First-principles data

| Crystal | Case | Functional | Remark | Result |
|---|---|---|---|---|
| fluorinated m-HfO2(-111) at a coverage of 18.3 F atoms nm⁻² | surface F atom (bonded to Hf; 0.5 Å below the adsorbate-free surface's top heavy atom) beside intact adsorbed BF3, coverage 0.76 per nm² | r2SCAN on r2SCAN+rVV10 geometries | the surface is metastable, as it has a lower form; a bond of the surface opens | ground-state Bader charge of F -0.68 e; atoms-in-molecules (AIM) charge on F with the core vacancy present and its charge counted 0.05 e |
| amorphous SiO2 surface with an OH density of 4.1 nm⁻² | etch step (*O)SiF3 + HF(g) + NH3(g) → *OH + NH3(g) + SiF4(g) (HF breaking the last Si-O back bond, with NH3 as the proton's relay; once the site has reacted with 1 HF), at a site where one Si atom starts bonded to F at 1.56, F at 1.57, F at 1.57, O at 1.59 Å, 1.45 nm² cell | ωB97M-V//r2SCAN+rVV10 with a CCSD(T) cluster correction | r2SCAN+rVV10 missed its lab check on barriers; a barrierless path may exist; a higher saddle may lie on the way; one patch of a glass that a learned potential made; one site of one small amorphous model; the product is barely a minimum; the saddle covers only a later part of the step; the saddle covers only part of the step; the surface is metastable, as it has a lower form | Ea,rev (from the adsorbed products) 0.06 eV |
| Si(100)-(2×1)-H phase with all dimers doubly occupied as H–Si–Si–H | band of the bend of SiH bonded to three Si (6 modes per cell) at the reacting site before the step Si-H* + CoCp2 → Si-C5H5* + CoH(C5H5), 1.2 nm² cell | rev-vdW-DF2 | not checked against measurements | absolute IR intensity A per cell (E-field perpendicular to the surface) 0.7 km/mol |
| amorphous GeS2 network | one CO2 molecule, at one cell's bottleneck, in a ring of 10 Ge and 10 S atoms, centred 2.76 Å from the nearest atom of the undisturbed glass, closest contact O to S 2.96 Å | transition-state theory on r2SCAN+rVV10 | not checked against measurements; a learned potential made the glass; may hold only below about 10^5 Pa; uncertain by an order of magnitude or more; a real film may be far more permeable | base-10 logarithm of the gas permeability of that cell in mol/(m·s·Pa) at 25 °C in the dilute limit -14.0 |